DFT results

Within PBEsol on rescaled r²SCAN geometries, the Mn_Cu–Ti_Cu defect pair in Cu (space group Fm-3m, #225) (108-site supercell, 3.56 Å apart, on lattice sites 3.57 Å apart, sharing 4 host neighbours) (remark: the same calculation in r2SCAN missed its lab check on indium's pairs in Cu and Ag) is found to have an E_b (positive if bound) of 0.034 eV. Within RPBE on rescaled r²SCAN geometries, the substitutional-interstitial Cu-H pair (Cu on the Ru site) in Ru (space group P6_3/mmc, #194) (96-site supercell, 1.89 Å apart, sharing 4 host neighbours, H beside 5 Ru) (remark: not checked against measurements) is found to have an E_b (positive if bound) of 0.050 eV. The substitutional-interstitial Ti-N pair (Ti on the Al site) in Al1 Ru1 (space group Pm-3m, #221) (CsCl type structure, 108-site supercell, 4.51 Å apart, sharing 1 host neighbour, N beside 2 Al and 4 Ru) was studied in RPBE on rescaled r²SCAN geometries (remark: not checked against measurements), where its E_b (positive if bound) equals -0.001 eV. Within r2SCAN, W on one Mo site paired with F displaced from the center of a second, vacant Mo site in Mo (space group Im-3m, #229) (108-site supercell, 2.35 Å apart, on lattice sites 2.73 Å apart, sharing 1 host neighbour, F beside 4 Mo) (remark: this method missed its lab check on indium's pairs in Cu and Ag; may include binding to the vacancy beside F) is found to have an E_b (positive if bound) of -0.168 eV.